Computed values

Compound & Case & Theory & Remark & Solution energy (taking up monoclinic NbON and giving off monoclinic HfO2) [eV per Nb] & Doping-induced change in the vacuum level difference (dopant-side surface minus opposite surface) [eV] \\
\hline
freestanding (-111)-oriented monoclinic HfO2 (P21/c) thin film with a thickness of 6 cation layers & bare, doped with 1 Nb for Hf and 1 N for O per 44 Å² cell, dopants in the outermost cation layer & r2SCAN on r2SCAN+rVV10 geometries & not checked against measurements & 0.046 & -0.22 \\